Calculations on the complex formed by In at the Sn position and In at the Sn position in cassiterite (SnO2) (charge -1, spin 1/2, about Cs symmetry, nucleus: O with 1 Sn at 2.12 Å and 2 In at 2.21 to 2.25 Å, with the most spin) with r2SCAN on HSE06 geometries yield a CQ(¹⁷O) of -10.4 MHz and a Voronoi spin population of the atom of 0.736 electrons. With harmonic transition-state theory on rev-vdW-DF2, we obtain for the transfer of one fluorine atom from RhF6* to the surface, leaving RhF5*, on Al/Rh-terminated RhAl(110) with Rh preadsorbed at an areal density of 15.8 nm⁻² (1.01 nm² of surface per periodic cell) (remark: this method missed its lab check on clean surfaces' barriers; the surface itself rearranges; the program warned about an electronic state; may be too fast, as any rise to the separated fragments isn't counted) a log10 of the forward rate constant in s⁻¹ at 200 °C of 9.6, a log10 of the forward rate constant in s⁻¹ at 300 °C of 10.1 and a log10 of the forward rate constant in s⁻¹ at 400 °C of 10.5. With harmonic transition-state theory on optB88-vdW//rev-vdW-DF2, we obtain for the dissociation of adsorbed (CH3)2NNH2 to adsorbed CH3N(CH2)NH2 and H on Mo(110) with 2.3 preadsorbed acetylacetonate ligands per nm² (1.75 nm² cell, acac: acetylacetonate) (remark: the same calculation in rev-vdW-DF2 missed its lab check on clean surfaces' barriers; the layer has a lower arrangement that the search missed; may be too fast, as any rise to the separated fragments isn't counted) a log10 of the forward rate constant in s⁻¹ at 200 °C of 8.2, a log10 of the forward rate constant in s⁻¹ at 300 °C of 9.1 and a log10 of the forward rate constant in s⁻¹ at 400 °C of 9.6. With r2SCAN+rVV10, we obtain for a shorted FeCAP made of (001)-oriented Pca21 ZrO2 and Mo(110) electrodes (8 cation planes thick, bcc Mo strained to fit the film, abrupt single-domain model, polarization counted from cubic fluorite, with 1/2 O added and 1/2 H added for each outermost cation at its top interface, polarized toward the top interface) (remark: not checked against measurements; includes any change in the interface's reconstruction) a hydroxylation energy of the stoichiometric interface relative to O2 and H2 at 0 K, uncorrected of -4.84 eV per OH added. Calculations on BH3 adsorbed on the Ir(111) surface with 3.1 preadsorbed acetylacetonate ligands per nm² (1.61 nm² cell, acac: acetylacetonate) with rev-vdW-DF2 (remark: an adsorbed state may be short-lived; the layer has a lower arrangement that the search missed; the search may have missed a lower arrangement of the layer) yield a net Bader charge of the adsorbate of -0.04 e, a work function change upon adsorption, ΔΦ of 0.09 eV and a highest adsorbate normal-mode frequency (harmonic approximation) of 1912 cm⁻¹. With LDA on r2SCAN+rVV10 geometries, we obtain for a shorted capacitor of wurtzite Ga0.67Sc0.33N (0001) between Hf-ended HfN(111) electrodes (8 cation planes thick, ordered alloy with zigzag chains of the rarer cation, rock-salt HfN strained to fit the film, single domain) (remark: the same calculation in HSE06 missed its lab check; an interface reacted; sensitive to the k-mesh) a Φn (P pointing away from the interface) of 1.20 eV, a Φn (P pointing toward the interface) of 0.95 eV, a p-type SBH (polarization away from the interface) of 1.84 eV and a p-type SBH (polarization into the interface) of 2.09 eV. Calculations on a Ga atom (neighbours O at 1.83, 1.87 and 1.96 Å; H at 1.53 Å; nearest metal In at 3.04 Å; 1.53 Å from the defect) at an O vacancy holding two H (charge 0; as two H on metals; the missing O was bonded to 2 In and 2 Ga; nearest metals Ga at 1.8 Å, In at 2.3 Å, Ga at 2.5 Å, In at 2.6 Å and Ga at 3.5 Å) in amorphous In-Ga oxide (In:Ga = 3:1) with LAK on r2SCAN geometries (remark: such values missed their lab check; a learned potential made the glass; the sign means little, as η is near 1) yield a ⁷¹Ga NMR quadrupolar coupling parameter C_Q of 25.2 MHz and a ηQ of 0.97. With PBEsol, we obtain for the band of the C-H stretch of CH3 bonded to N (2 modes per cell) at the reacting site after the step O-HfCl3* + Me2NNH2 → O-HfCl2(NHNMe2)* + HCl (earlier: HfCl4 binds at O-H and loses Cl as HCl) on OH-terminated α-cristobalite SiO2(101) with 4.9 single Si-OH groups per nm² (cell covering 1.6 square nanometres) (remark: not checked against measurements; the product may have lower forms) a per-cell infrared absorption intensity for light polarized normal to the surface of 1.6 km/mol. With r2SCAN, we obtain for Al-terminated θ-CuAl2(001)/O-terminated α-quartz SiO2(0001) coincidence interface with Co on the Cu site (solute at the most compressed of the Cu sites, 1.08 nm² of interface per solute, matching 3:5 surface unit cells, rotated 15°, SiO2 at 3.5% and -0.4% strain) (remark: not checked against measurements; an idealized interface, with no sites tried inside the SiO2; the partner has distorted) a segregation energy from substitutional solution in the CuAl2 bulk (negative when the solute is bound) of -0.23 eV. Calculations on interstitial O near the interface of amorphous HfO2 on amorphous In3GaZn2O8 (1.0 Å into the amorphous HfO2 from interface 1, bonded to 2 Hf + 1 O + 1 Zn at charge +2, bonded to 1 Hf + 1 In + 1 Zn at charge -2) with HSE06 (remark: one site in one model) yield a net spin polarization N↑ − N↓ in charge state +1 of 1 μB, an O–O bond length, the shortest bond of the O atom, in charge state +1 of 1.300 Å, an intrinsic atomic orbital (IAO) partial charge of O in charge state +1 of -0.27 e and a peak single-atom spin from Hirshfeld population analysis, on O, in the +1 charge state of 0.54 μB. With G0W0@ωB97X-D3(BJ)//ωB97X-D3(BJ), we obtain for gaseous SnCl3(hfac) (name: trichloro(hexafluoroacetylacetonato)tin) (remark: not checked against measurements) a BE of occupied level 32 (levels counted from the highest, degeneracies grouped) of 26.7 eV, a BE of occupied level 33 (levels counted from the highest, degeneracies grouped) of 33.9 eV and a BE of occupied level 34 (levels counted from the highest, degeneracies grouped) of 39.0 eV. With r2SCAN+rVV10//rev-vdW-DF2, we obtain for SiH3SiH2 adsorbed on Si-terminated tetragonal WSi2(112) precovered with 12.9 O per nm² (1.24 nm² cell) (remark: the same calculation in rev-vdW-DF2 missed its lab check on clean surfaces; the surface itself rearranges; may include a further rebuilding of the surface) a formation energy referenced to gas-phase SiH4 and H2 of -0.23 eV and a change in adsorption energy relative to the clean surface (positive = weaker binding) of 0.78 eV.